[r2SCAN on HSE06 geometries] beta-Ga2O3 (C2/m), C on O's site next to Fe on Ga's site, charge +3, spin 2, on the Ga site with 6 O at a mean 2.00 Å and the O site with 3 Ga at a mean 1.87 Å, about Cs symmetry, nucleus: Ga with 5 O at 1.88 to 2.03 Å, 3.52 Å from the atom with the most spin, mean of 2 alike: ⁶⁹Ga quadrupole coupling constant = 21.0 MHz, net spin within the atom's Voronoi cell = 0.004 electrons
[r2SCAN on HSE06 geometries] wurtzite GaN (P63mc), Os on Ga's site, charge +2, spin 1/2, about Cs symmetry, nucleus: Ga with 4 N at 1.92 to 2.01 Å, 3.19 Å from the atom with the most spin: ⁶⁹Ga quadrupole coupling constant = 21.2 MHz, net spin within the atom's Voronoi cell = -0.001 electrons